Calculations on La4CoBi2 [I4/mmm] with SevenNet-l3i5 (machine-learned potential) yield a ΔEf of -0.7 eV per atom.
With DFT-HSE06, we obtain for NbS [I41md] (remark: doubtful: it includes the strain energy of another functional's geometry) a ΔEf of -1.1 eV per atom.
With SevenNet-l3i5 (machine-learned potential), we obtain for Fe2MnPd [Fm-3m, no. 225] a ΔEf of 0.1 eV per atom.
Calculations on Sn2Nb2O7 [C2/m, no. 12] with DFT-r2SCAN yield a ΔEf of -2.3 eV per atom.
Calculations on Y2WMoSn2C [Cm, no. 8] with DFT-r2SCAN yield a ΔEf of -0.4 eV per atom.
With PET-MAD-S 1.6 (machine-learned potential), we obtain for HfNb3Si2Ge2 [Pm, no. 6] a ΔEf of -0.6 eV per atom.
With DFT-HSE06, we obtain for Sc2CuAgO4 [P-6m2] a ΔEf of -2.5 eV per atom.
With DFT-HSE06, we obtain for Al4SnSiSe2 [I-4, no. 82] a ΔEf of -0.3 eV per atom.
With DFT (LDA), we obtain for SnGeSc4Se8 [R3m] (remark: doubtful: it includes the strain energy of another functional's geometry) a ΔEf of -1.3 eV per atom.
Calculations on Cu2NiSiSe4 [Pmn21, no. 31] with MACE-MPA-0 (machine-learned potential) yield a ΔEf of -0.3 eV per atom.
With RPA@r²SCAN, we obtain for TaRh3B [Pm-3m, no. 221] a ΔEf of -0.3 eV per atom.
Calculations on MnAg3 [Pm-3m, no. 221] with BLYP (remark: not the ground state) yield a ΔEf of 0.2 eV per atom.